{"compound": "metal-insulator-metal stack (amorphous SiO2, Ru(0001) electrodes, O excess of 1.1 atoms/nm²)", "system": "Ru atom (bonded to 1 F at 2.42 Å and 9 Ru at 2.57 to 2.77 Å; bonded to the added F; in the electrode's outer plane) at F on O's site (2.4 Å into the amorphous SiO2 from the electrode's outer plane) in a stack", "method": "r2SCAN ΔSCF", "remark": "atoms' shifts narrowly missed their lab check; one small model of the interface", "difference of the Ru 3d binding energy from that of gaseous RuO4 (the solid's counted from the Fermi level, and the gas's from the vacuum level) [eV]": -15.55, "core-level Ru 3d binding-energy shift (relative to the mean line inside the electrode without the defect) [eV]": -0.43}
{"compound": "HfO2 (amorphous) between the (0001) faces of two ruthenium electrodes", "system": "Ru atom (bonded to 1 O at 2.17 Å, 9 Ru at 2.62 to 2.75 Å and 1 Hf at 3.57 Å; in the electrode's outer plane) in a stack", "method": "PBEsol ΔSCF on r2SCAN geometries", "remark": "atoms' shifts narrowly missed their lab check; one small model of the interface; the stack has a lower, rebuilt form", "difference of the Ru 3d binding energy from that of gaseous RuO4 (the solid's counted from the Fermi level, and the gas's from the vacuum level) [eV]": -14.79, "core-level Ru 3d binding-energy shift (relative to the mean line inside the electrode) [eV]": -0.21, "initial-state part of the Ru 3d shift (relative to the mean line inside the electrode) [eV]": -0.10, "final-state (screening) part of the Ru 3d shift (relative to the mean line inside the electrode) [eV]": -0.11}